Simulation summary

Q: What does HSE06 ΔSCF on r2SCAN+rVV10 geometries give for an O atom (bonded to H and C) of intact adsorbed HCOOH on pristine Cu2O(111) (coverage 0.81 per nm²) (remark: not checked against measurements; another termination may be more stable; the surface is metastable, as it has a lower form; partly dissociated, with a bond stretched by over 18%; includes a rearrangement of the slab; less sure, as electrons probably drifted into a level that the hole pulls down)?
A: The O 1s core-level shift (CLS) from the O with H and C as bonded neighbors in an isolated HCOOH molecule is -2.81 eV.

Task: estimate the PBEsol on HSE06 geometries result for the complex formed by Sc replacing Hf and Si replacing Hf in orthorhombic hafnia (HfO2) in Pca21, no. 29 (charge -2, spin 1/2, about C1 symmetry, nucleus: Hf with 7 O at 2.09 to 2.23 Å, 3.32 Å from the atom with the most spin) (remark: the electron may be partly the host's own).
Answer: spin density integrated over the atom's Voronoi cell 0.006 electrons

Task: estimate the r2SCAN+rVV10 on rescaled r2SCAN geometries result for vacancy-trapped phosphorus in cubic platinum (Pt) in Fm-3m, no. 225 (P next to 8 Pt, including the vacancy's formation, P taken from PH3 with release of H2) (remark: not checked against measurements; run without spin, though r2SCAN would give the crystal moments).
Answer: dissolution energy neglecting zero-point vibrations -0.10 eV and energy of dissolution (r2SCAN ZPVE included) -0.30 eV

Q: What does DFT-HSE06 give for the complex formed by Si replacing Al and interstitial O in alpha-aluminum oxide (charge 0, spin 1/2, about C1 symmetry, nucleus: O with 1 Si at 1.70 Å and 3 Al at 1.90 to 2.02 Å, 2.08 Å from the atom with the most spin) (remark: this charge is never the stable one)?
A: The Fermi contact hyperfine coupling a_iso of ¹⁷O is -41.7 MHz, the ¹⁷O anisotropic HFCC A_aniso (A∥ = A_iso + 2A_aniso) is -7.48 MHz, the electric quadrupole interaction constant eQV_zz/h of O-17 is 2.22 MHz, the η_EFG is 0.85, the spin density integrated over the atom's Voronoi cell is 0.042 electrons and the s contribution to the site's PAW-sphere spin magnetisation is 0.005 electrons.

Task: estimate the RPBE//r2SCAN+rVV10 result for the etch step *NH + HCl(g) → Cl (on 2 W) + *NH-H (HCl splitting its H-Cl bond; once the site has reacted with 1 HCl) on bare tetragonal W2N(001), of the β-Mo2N type (1.46 nm² cell) (remark: not checked against measurements; a barrierless path may exist; a higher saddle may lie on the way; a lower path may exist; its electronic state is in doubt; the product is barely a minimum; the reference surface relaxed to a lower form; the saddle covers only a later part of the step; the saddle covers only part of the step; the surface is metastable, as it has a lower form).
Answer: activation energy of the reverse reaction 0.01 eV

Task: estimate the r2SCAN+rVV10 result for an O atom (in HO2; bonded to O, and to C of the surface) of reacted O2 (turned into HO2 (with H from the slab, on C)) on α-cristobalite SiO2(101) surface with 4.9 OCH3 groups per nm² (coverage 0.61 per nm²) (remark: other products may be lower).
Answer: interatomic distance between bonded O atoms 1.46 angstrom, O–C bond length to the surface 1.40 angstrom and z coordinate relative to the highest non-hydrogen atom of the slab without adsorbate -0.1 angstrom

Task: estimate the HSE06 ΔSCF on r2SCAN geometries result for the complex formed by N replacing P and Si replacing In in indium(III) phosphide (InP) (charge +1, atom: N with 1 Si at 1.79 Å and 3 In at 2.39 Å, part of the defect) (remark: such values missed their lab check; one k-point can split like atoms by about 0.3 eV).
Answer: N 1s XPS chemical shift vs. N on the P site (q = 0) 0.69 eV

Q: What does DFT-HSE06 give for N on O's site with added H near the interface of amorphous Al2O3 on amorphous InGaZn4O7 (2.2 Å into the amorphous InGaZn4O7 from interface 1) (remark: one site in one model; shallow levels aren't counted; the passivant doesn't stay bonded at the defect; includes a wider rearrangement of the stack; a more oxidized form may be more stable; its depth differs with its charge)?
A: The stable charge state at the a-InGaZn4O7 VBM is 6 e and the stable defect charge for the Fermi level at the bottom of the conduction band of amorphous InGaZn4O7 is 0.00 e.